1. (001) CdPdCa surface (Pnma), film thickness 8.4 Å: HSEsol (remark: doubtful) electronic density of states near the Fermi level (within about 0.2 eV) 0.440 states/eV per atom